First-principles data

PBEsol predicts that the (100) facet of Al2In3As4Sb [Imm2] (film thickness 8.5 Å) has a calculated band gap of 0.9 eV. HISS gives the (100) facet of Ni-Cu compound Ni2Cu13 [P-1] (film thickness 8.1 Å) a calculated band gap of 0.0 eV. PBEsol+DMFT gives the (0001) facet of barium nickel fluoride (Ba2NiF6) [P-3m1] (film thickness 9.0 Å) a calculated band gap of 7.9 eV. PBEsol gives the (010) facet of Zn3BeSeTe3 [Cm] (film thickness 10.3 Å) a calculated band gap of 1.9 eV. WC predicts that potassium thallium telluride (KTlTe2) [I4/mcm] (remark: doubtful: the gap is so narrow that the bands may be crossed or inverted) has a calculated band gap of 0.1 eV. HSE06 predicts that magnesium lanthanum copper phosphide (MgLaCuP2) [P3m1] has a calculated band gap of 1.1 eV. PBEsol0 gives Mg2SiO4 [P-3m1] a calculated band gap of 7.5 eV. When Mg2SiO4 (forsterite, Pnma) is measured, the band gap is 8.7 eV (300 K, normal-incidence specular reflectance). optPBE-vdW gives the (010) facet of magnesium cadmium sulfide (MgCd2S3) [Cmc21] (film thickness 7.1 Å) a calculated band gap of 2.1 eV. HSE06+D3 gives a nanosheet of ruthenium selenide (RuSe2) [C2/m] (1 ML) a calculated band gap of 1.7 eV. As measured, bulk RuSe2 (Pa-3) has a band gap of 0.9 eV. PBEsol+D3(BJ) predicts that Li3PSe4 [I-42m] (remark: doubtful: it relaxed to a cell whose proportions differ from the given one's by over 8%) has a calculated band gap of 1.6 eV. LDA predicts that YNi2In [P63/mmc] has a calculated band gap of 0.0 eV. HSEsol gives the (11-20) surface of ScInS2 [P63/mmc] (9.2 Å film) a calculated band gap of 1.7 eV.